{"formula": "α-cristobalite SiO2(101) surface with 4.9 single silanol groups per nm²", "case": "band of the rock of CH2 bonded to two C (the highest in wavenumber of 5 such; one mode per cell) at the reacting site after the step O-H* + Ir(EtCp)(cod) → O-Ir(cod)* + EtCpH (cod = 1,5-cyclooctadiene), A_cell = 1.6 nm²", "xc": "DFT (PBEsol)", "remark": "such values missed their lab check in r2SCAN+rVV10; another conformer than in r2SCAN+rVV10; the product may have lower forms", "harmonic wavenumber [cm-1]": 1048}